| Compound | Space group | Theory | Result |
|---|---|---|---|
| monoclinic Mo₃Al₂Ge₄ | C2, no. 5 | r2SCAN | DOS at EF 0.51 per eV per atom |
| tetragonal Ni₉Ge₂Si | P4/mmm, no. 123 | r2SCAN | volume per atom 10.8 Å3/atom |
| tetragonal Eu₄Bi₂O | I4/mmm, no. 139 | r2SCAN+rVV10 | Eu 5d PDOS per atom integrated over occupied states 1.3; EF-referenced center of mass of the occupied Eu 5d partial DOS -3.14 eV; Eu 4f PDOS per atom integrated over occupied states 6.9; EF-referenced center of mass of the occupied Eu 4f partial DOS -0.47 eV; Bi 6s PDOS per atom integrated over occupied states 1.5; EF-referenced center of mass of the occupied Bi 6s partial DOS -10.87 eV |
| tetragonal BiNiPtO₆ | P4₂nm, no. 102 | r2SCAN+U | modulus of the nickel nuclear quadrupole coupling e²Qq/h 3.68 MHz; Ni NQR frequency ν_NQR (highest line) 2.02 MHz |
| orthorhombic Rh₂PtGe | Cmcm, no. 63 | r2SCAN | Rh 4d PDOS per atom integrated over occupied states 8.3; EF-referenced center of mass of the occupied Rh 4d partial DOS -2.66 eV; Pt 5d PDOS per atom integrated over occupied states 8.9; EF-referenced center of mass of the occupied Pt 5d partial DOS -3.45 eV; Ge 4s PDOS per atom integrated over occupied states 1.3; EF-referenced center of mass of the occupied Ge 4s partial DOS -9.93 eV |
| trigonal KLiPaCl₆ | P3̄1c, no. 163 | r2SCAN+rVV10 shifted to the HSE06 gap | long-wavelength refractive index 1.64; ε_inf 2.69; optical constant n at 589 nm 1.66; optical anisotropy Δn in the long-wavelength limit 0.016; Δn at 589 nm 0.018; Abbe number 47 |
| tetragonal LaRhIrAs₂ | P4/nmm, no. 129 | r2SCAN | La 5d PDOS per atom integrated over occupied states 2.2; EF-referenced center of mass of the occupied La 5d partial DOS -2.89 eV; La 4f PDOS per atom integrated over occupied states 0.2; EF-referenced center of mass of the occupied La 4f partial DOS -2.02 eV; Rh 4d PDOS per atom integrated over occupied states 8.3; EF-referenced center of mass of the occupied Rh 4d partial DOS -2.72 eV |
| tetragonal TlHgI | P4/nmm, no. 129 | HSE06 | calculated minimum direct band gap 1.56 eV; calculated band-gap energy (incl. SOC) 0.34 eV; calculated lowest direct bandgap including spin-orbit interaction 1.35 eV |
| OsSi4As4 | P1 | r2SCAN | Os 5d PDOS per atom integrated over occupied states 7.3; occupied Os 5d band centre relative to the VBM -2.19 eV; Si 3p PDOS per atom integrated over occupied states 2.5; As 4s PDOS per atom integrated over occupied states 1.5; occupied As 4s band centre relative to the VBM -11.26 eV; As 4p PDOS per atom integrated over occupied states 3.5 |
| triclinic C₁₀H₁₆CdN₂O₄S₄ | P1̄, no. 2 | r2SCAN+rVV10 | rigidity modulus 6.3 GPa; Young's modulus 16.7 GPa; Poisson's ratio (μ) 0.32; density 1.98 g/cm^3; B 14.1 GPa; elastic anisotropy index Aᵁ 3.2 |
| monoclinic C₂₀H₁₂MnN₂O₄ | C2/c, no. 15 | r2SCAN+rVV10 | modulus of the manganese nuclear quadrupole coupling e²Qq/h 14.2 MHz; Mn NQR frequency ν_NQR (highest line) 4.23 MHz |
| cubic Sc₂PdPt | Fm3̄m, no. 225 | r2SCAN | orbital-resolved DOS at EF for Sc 3d (eV⁻¹ per Sc atom) 0.57; orbital-resolved DOS at EF for Pd 4d (eV⁻¹ per Pd atom) 0.22; orbital-resolved DOS at EF for Pt 5d (eV⁻¹ per Pt atom) 0.21 |
| monoclinic Cr₂P₃TeO₁₂ | Cc, no. 9 | r2SCAN+U | conduction-band effective mass 7.20 mₑ |
| Ba2RhSn6 | P-3m1 | r2SCAN | volume per atom 28.4 Å3/atom |
| trigonal Ba₃BiFe₂O₉ | P3̄m1, no. 164 | r2SCAN+U | main component Vzz of the EFG tensor at Bi -0.96 ×10²¹ V/m²; ηQ(Bi) 0.00; modulus of the bismuth nuclear quadrupole coupling e²Qq/h 9.83 MHz; Bi NQR frequency ν_NQR (highest line) 1.64 MHz; main component Vzz of the EFG tensor at Fe 0.05 ×10²¹ V/m²; ηQ(Fe) 0.00 |
| triclinic C₁₃H₁₄AgF₃N₂O₅S | P1̄, no. 2 | r2SCAN+rVV10 | dNN(C–H) 1.08 Å; dNN(C–F) 1.34 Å; dNN(C–N) 1.34 Å; dNN(C–O) 1.34 Å; dNN(O–S) 1.45 Å; dNN(Ag–N) 2.14 Å |
| tetragonal Tl₃Re₂OCl₁₀ | I4/mmm, no. 139 | r2SCAN+rVV10 | Tl 6s PDOS per atom integrated over occupied states 2.0; occupied Tl 6s band centre relative to the VBM -3.84 eV; Tl 6p PDOS per atom integrated over occupied states 0.5; occupied Tl 6p band centre relative to the VBM -3.45 eV; Re 5d PDOS per atom integrated over occupied states 4.8; occupied Re 5d band centre relative to the VBM -3.70 eV |
| cubic FePtAl₂ | Fm3̄m, no. 225 | r2SCAN | volume per atom 13.2 Å3/atom |
| triclinic C₁₅H₂₃NO₅ | P1, no. 1 | r2SCAN+rVV10 shifted to the HSE06 gap | long-wavelength refractive index 1.73; ε_inf 3.00; optical constant n at 589 nm 1.82; optical anisotropy Δn in the long-wavelength limit 0.429; Δn at 589 nm 0.617; photon energy hν at the 1 per micron onset of direct absorption 3.21 eV |
| tetragonal Ca₃Rh₂Ag | P4/mmm, no. 123 | r2SCAN | mean Bader charge on calcium atoms 1.28 e; mean Bader charge on rhodium atoms -1.44 e; mean Bader charge on silver atoms -0.94 e |
| cubic MgFe₂₂B₆ | Fm3̄m, no. 225 | r2SCAN | average volume of magnesium atoms by Bader partitioning 4.8 Å^3; average volume of iron atoms by Bader partitioning 11.3 Å^3; average volume of boron atoms by Bader partitioning 9.2 Å^3 |
| orthorhombic ZrNiAs | Pnma, no. 62 | r2SCAN | plasma frequency 2.70 eV; root-mean-square Fermi velocity 3.11 ×10⁵ m/s; ρ·λ 21.8 ×10⁻¹⁶ Ω m²; plasma frequency along the direction where it is lowest 2.33 eV; largest principal plasma frequency 3.22 eV; ρλ product along the best axis 15.8 ×10⁻¹⁶ Ω m² |
| tetragonal Ag₂ZnI₄ | I4̄2m, no. 121 | r2SCAN+rVV10 | conduction-band effective mass 0.27 mₑ |
| monoclinic Cs₂Tl₂Te₂Se | C2/m, no. 12 | r2SCAN+rVV10 | interband part of Im ε(ω) at a photon energy of 3 eV 4.6; interband part of Im ε(ω) at a photon energy of 5 eV 7.1 |